Simulation summary

Task: estimate the RPBE//rev-vdW-DF2 result for the reaction AlH2(acac)* → AlH(acac)* + H* on Ni(111) (acac: acetylacetonate) (remark: a bond is so stretched that an adsorbate may be little more than its pieces; a pose with a barely broken bond is lower).
Answer: Ea from the adsorbed reactant 0.00 eV

Q: What does harmonic transition-state theory on optB88-vdW//rev-vdW-DF2 give for the reaction Al(hfac)(CH3)* → Al(hfac)* + CH3* on Ru(0001) (hfac: hexafluoroacetylacetonate) (remark: the same calculation in rev-vdW-DF2 missed its lab check on barriers)?
A: The log10 of the rate constant of the forward reaction in s⁻¹ at 200 °C is 2.0, the log10 of the rate constant of the forward reaction in s⁻¹ at 300 °C is 3.7, the log10 of the rate constant of the forward reaction in s⁻¹ at 400 °C is 4.9 and the log10 of the site-normalized backward rate constant in s⁻¹ at unit coverages, 300 °C is 6.8.

Q: What does LAK on r2SCAN geometries give for an In atom (neighbours O at 2.08, 2.08, 2.11 and 2.14 Å; H at 1.97 Å; nearest metal In at 3.00 Å; 1.97 Å from the defect) at interstitial H (charge 0; as H on metal; nearest metals Zn at 1.9 Å, In at 2.0 Å, Ga at 2.6 Å, In at 2.9 Å and Zn at 3.0 Å) in amorphous In-Ga-Zn oxide (In:Ga:Zn = 3:1:2) (remark: a learned potential made the glass; the structure isn't a minimum in HSE06; the isotropic part lacks core polarization; this form is never the stable one in HSE06)?
A: The ¹¹⁵In hyperfine tensor average (Axx + Ayy + Azz)/3 is -203 MHz, the principal hyperfine parameter Aii of ¹¹⁵In (smallest in magnitude) is -164 MHz, the principal value of A(¹¹⁵In) with the second-largest magnitude is -214 MHz and the principal ¹¹⁵In hyperfine coupling constant of greatest magnitude is -230 MHz.

Task: estimate the rev-vdW-DF2 result for an ordered monolayer of the alkyne C12H5F17 (Si-H* + R-C≡CH → Si-CH=CHR*, R = 1H,1H,2H,2H-perfluorodecyl) on H-passivated Si(100)-2×1 surface with H–Si–Si–H dimers (molecules packed at 3.38 per nm², 2 to a cell) (remark: not checked against measurements).
Answer: monolayer formation energy per molecule from the uncoated substrate and the vapor (negative values favorable) -2.70 eV and reaction energy per unit area relative to the uncoated surface and gas-phase molecules (negative = favorable) -9.1 eV/nm²